Calculated properties

HfNi₂Si₃Ti₂ (Pm, no. 6), neutral Hf on the Ni site (3-fold site), 32-atom host supercell by DFT-r2SCAN -> mean outward shift of the defect site's first shell of neighbours -0.007 Å, largest shift of a host atom 0.354 Å
ClMnS₂Sb (Pnma, no. 62), (010) surface, thickness t = 7.5 Å by DFT-PBEsol (remark: not the ground state) -> electron affinity 4.3 eV
ordered LaSe₀.₈S₀.₂ (I4/mmm, no. 139), (100) surface, thickness t = 6.3 Å by DFT-PBEsol -> work function 2.4 eV
VSn2S5Se (Cm), sheet, 1 layer by rVV10 (remark: doubtful: the smearing may have much effect on the result) -> net magnetic moment 0.1 μB/atom
CaCuLaPd (Amm2, no. 38), Y substituting for La, substituted fraction x = 1/6 by BEEF-vdW (remark: doubtful: it includes the strain energy of another functional's geometry) -> substitution energy 0.0 eV
CuSi₂Zr (P4/nmm, no. 129), Au substituting for Cu, substituted fraction x = 1/8 by optB88-vdW -> density of states within about 0.4 eV of the Fermi level 0.381 states/eV per atom
Hf2Si (I4/mcm), Ba substituting for Hf, 1 in 16 by DFT-r2SCAN -> density of states within about 0.4 eV of the Fermi level 0.517 states/eV per atom
RbKPb2As2 (P3m1), neutral As vacancy (site 1 of 2), 24-atom cell by DFT-r2SCAN -> mean outward shift of the defect site's first shell of neighbours 0.481 Å, largest shift of a host atom 0.520 Å